[r2SCAN meta-GGA] molybdenum (Im-3m, cubic), ordered alloy formed by replacing 1 out of every 16 Mo atoms with Ir, neutral Mo15Ir supercell, space group Pm-3m: average cell edge a reduced to the host unit cell = 3.145 Å